LAK on r2SCAN geometries run on amorphous InGaZnO4, O atom (bonded to 1 In, 1 Ga and 1 Zn; 2.56 Å from the defect) at interstitial H (charge +1; as a hydroxyl; nearest metals Ga at 2.4 Å, Zn at 2.4 Å, Zn at 2.5 Å, Zn at 2.8 Å and Ga at 2.9 Å) (remark: such values missed their lab check; a learned potential made the glass) finished: ¹⁷O NMR quadrupolar coupling parameter C_Q = -2.72 MHz